Calculated properties

| Compound | Symmetry | System | Method | Remark | Calculated electronic band gap [eV] | measured |
|---|---|---|---|---|---|---|
| Cs$_2$Cd$_2$SSe$_2$ | C2/m | keeping the Rb$_2$Cd$_2$SSe$_2$ lattice | DFT-HSE06 | - | 2.49 | - |
| ZrInSe | P4/nmm | - | HISS | - | 0.00 | - |
| hexagonal Mn$_3$Sn | P6$_3$/mmc | - | v2-sregTM | - | 0.00 | band gap = 0 eV (a metal, no gap) |
| Cs$_2$TlVSe$_4$ | I$\bar{4}$2m | pressure: 0.5 GPa | GW (G0W0@r2SCAN) | - | 3.05 | - |
| Ba2CN2BrI | Cm | at 1.5 GPa | PBE0 | - | 5.71 | - |
| Zr$_2$SnPtS$_8$ | P3m1 | - | r2SCAN0 | - | 2.17 | - |
| V4CrFe | P4/mmm | +2% biaxial strain in the (001) plane, other dimensions held | DFT-HSE06 | - | 0.00 | - |
| Pb$_3$CdTe$_4$ | Pmmm | ε$_{biax}$ = -1% in the (001) plane | HISS+SOC | - | 0.00 | - |
| KCdSb | P4/nmm | - | DFT-r2SCAN | doubtful: so small a gap may close between the k-points | 0.06 | - |
| SrAgSi | P6$_3$/mmc | keeping the SrCuSi lattice | DFT-HSE06 | - | 0.00 | - |
| Ba2ZnSbO6 | Fm-3m | - | DFT-r2SCAN | - | 0.00 | - |
| ScNbMoGa | P4mm | ε$_{biax}$ = +1% in the (110) plane | optB88-vdW | - | 0.00 | - |